Compound; Space group; System; Functional; Remark; Result
Ge11C; C2; neutral native germanium interstitial, 24-atom cell, Ge-rich; LDA; doubtful: it includes the strain energy of another functional's geometry; formation energy 0.7 eV
InGaAl4N2P4; Cm; -; r2SCAN; -; formation energy -0.7 eV/atom
strontium disilicide; R-3m; -; PBEsol; -; density of states within about 0.4 eV of the Fermi level 0.209 states/eV per atom
Sc3AsS2; P-3m1; (10-10)-oriented surface, 9.6 Å film; HSE06; doubtful: it includes the strain energy of another functional's geometry; surface energy 1.2 J/m2